Formula, Case, Functional, Remark, Result
combined attack of H3PO4 and H3O⁺ on B(OH)F–OSi(OH)3 with B–O bond rupture in water (molecular model of borosilicate glass), "associative mechanism, 3 additional explicit waters, preformed etchant complex at 1 mol/L", PBE0-D3(BJ)/SMD//B3LYP-D4, this method missed its lab check, "Gibbs free energy of the reactant complex relative to the separated reactants at 25 °C 16.2 kJ/mol; activation free energy from the separated reactants to the first transition state (B–O bond formation) at 25 °C 38.3 kJ/mol; Gibbs free energy change for forming the intermediate adduct from the separated reactants at 25 °C 17.5 kJ/mol; ΔG(separated reactants → TS2) for B–O bond cleavage with transfer of hydrogen at 25 °C 52.9 kJ/mol; relative Gibbs energy of the post-reaction complex (25 °C, separated reactants as zero) 33.2 kJ/mol"
Ta–N hydrolysis step in wet etching of surface-oxidized tantalum nitride by pure water (TaO(OH)2-NHTaO(OH)2 cluster), "model with 3 extra explicit waters, bond hydrolysis in pure water", ωB97M-V/C-PCM//B3LYP-D4, "this method missed its lab check; includes the metal's uptake of water; the metal may hold too few waters; forms with a further bridge, which can be much lower, were left out", "Gibbs free energy of the reactant complex relative to the separated reactants at 25 °C -157.1 kJ/mol; free energy barrier to Ta–N bond breaking measured from the isolated reactants at 25 °C -101.0 kJ/mol; relative Gibbs energy of the post-reaction complex (25 °C, separated reactants as zero) -198.9 kJ/mol"